Simulation summary

At the r²SCAN level, Bi_{Ge} in Fe2ThGe2 [I4/mmm] (substituted fraction x = 1/10) shows a lattice constant a of 4.145 Å, a lattice constant c of 9.903 Å, a mean distance from the doped site to its 4 nearest neighbours of 2.529 Å and a change in volume per atom of 2.973 %.
According to r²SCAN, Sr_{Ca} (site 1 of 2) in SnCa4Te5 [I4/mmm] (25% Sr substitution) has a lattice constant a of 4.567 Å, a lattice constant c of 32.37 Å, a mean distance from the doped site to its 6 nearest neighbours of 3.259 Å and a change in volume per atom of 3.274 %.